We ran DFT-PBEsol on substitutional iron on the gallium site in monoclinic Ga2O3 (octahedral Ga site, charge +2, 3 unpaired electrons) (remark: sensitive to a small gap between the defect's levels) and found that its Fe–O stretching force constant for the 2 nearest O neighbors is 9.3 eV/Å², its k_stretch(Fe–O) for the 3rd nearest O is 7.5 eV/Å², its Fe–O stretching force constant for the 4th nearest O atom is 5.0 eV/Å² and its k_stretch(Fe–O) for the 5th–6th nearest O is 2.7 eV/Å².
When an interstitial iron atom in MgO (space group Fm-3m) (q = +2, 4 unpaired spins) is calculated with DFT (r2SCAN) (remark: rough, as an atom is too loosely held to be harmonic), the Fe–O stretching force constant for the 2 nearest O neighbors is 21.1 eV/Å², the radial force constant per pair for the 3rd to 4th shortest Fe–O distances is 3.3 eV/Å² and the Fe–Mg stretching force constant for the 2 nearest Mg neighbors is 12.2 eV/Å².